First-principles data

Within LDA, a neutral missing carbon atom (site 3 of 3) in Sn3Si4C3 (space group P1, #1) (30-atom cell) is found to have a mean density of states in a window of roughly ±0.4 eV centred on EF of 0.200 states/eV per atom.